Computed values

r2SCAN+rVV10 run on single Au atom adsorbed on Cu(110) at a biaxial strain of −1.5% finished: distance to the closest Cu atom at the energetically most favorable site = 2.56 angstrom, height above the topmost atom of the clean surface at the most stable adsorption site = 1.37 angstrom, Bader charge at the preferred adsorption site = -0.42 e, abs(μ_spin) on the adatom (Hirshfeld, lowest site) = 0.00 Bohr magnetons